Computed values

Crystal; Space group; Case; Method; Result
wurtzite aluminum nitride; P6_3mc; cerium dopant on an aluminum site (CeAl); HSE06 hybrid DFT; "shortest Ce–N separation, defect charge +1 2.14 angstrom; displacement of Ce from the lattice site in charge state +1 0.06 angstrom; shortest Ce–N separation, defect charge 0 2.24 angstrom; displacement of Ce from the lattice site in charge state 0 0.01 angstrom"
alpha-silicon nitride; P31c; cerium dopant on a silicon site (CeSi), Wyckoff position 6c, coordinated by 4 N at an average distance of 1.74 Å; DD-RSH-CAM; "shortest Ce–N separation, defect charge -2 2.40 angstrom; displacement of Ce from the lattice site in charge state -2 2.23 angstrom; shortest Ce–N separation, defect charge -3 2.47 angstrom; displacement of Ce from the lattice site in charge state -3 2.29 angstrom; shortest Ce–N separation, defect charge -4 2.27 angstrom; displacement of Ce from the lattice site in charge state -4 0.45 angstrom"